DFT results

With PBEsol+DMFT, we obtain for Co₈W₂MoTa (P3m1, #156) a maximum PM-phase persistent d-shell moment of 0.326 μB, a largest equal-time local magnetic moment of any d shell of 1.770 μB and a ratio of the quasiparticle effective mass to the band mass of 1.393.